First-principles data

| crystal | symmetry | theory | formation energy [eV/atom] |
|---|---|---|---|
| HfCuCsSe₃ | #63 | r2SCAN+rVV10 | -1.32 |
| IrCaGe₂ | #63 | DFT-r2SCAN | -0.65 |
| Sr₈Sb₄H₂O | #139 | r2SCAN+rVV10 | -1.44 |
| HfLi₂I₆ | #162 | r2SCAN+rVV10 | -1.20 |
| Mg3(BO3)F3 | P63/m | DFT-r2SCAN | -3.34 |
| Ge₃Se₂Br₂ | #4 | DFT-r2SCAN | -0.34 |
| NbKN₂ | #166 | r2SCAN+rVV10 | -0.95 |
| LiSiON | #156 | DFT-r2SCAN | -1.94 |
| Cs₄C₂₉ | #10 | DFT-PBEsol | -0.01 |
| Ba₃SiO₅ (tribarium silicate) | #140 | r2SCAN+rVV10 | -3.23 |
| As₂O₃Te₂Cl₈ | #82 | r2SCAN+rVV10 | -0.94 |
| Li2CuBSb2 | P-4m2 | DFT-r2SCAN | -0.11 |